First-principles data

Ta2S3, slab cut parallel to the (110) plane, about 11 Å thick / v2-sregTM / density of states within about 0.2 eV of the Fermi level: 0.405 states/eV per atom
Sc6AlSn in P4/mmm / HSE12s / density of states within about 0.4 eV of the Fermi level: 1.263 states/eV per atom
GdVO4 in I41/amd, Zr substituting for V, 25% Zr / DFT-PBEsol / lattice constant a: 7.214 Å / lattice constant c: 6.458 Å / mean distance from the doped site to its 4 nearest neighbours: 1.944 Å / change in volume per atom: 3.404 %
SrMnP in P4/nmm, neutral strontium vacancy, 24-atom cell / PBEsol+DMFT / largest lasting moment of a d shell in the paramagnet: 1.729 μB / largest instantaneous moment of a d shell: 2.487 μB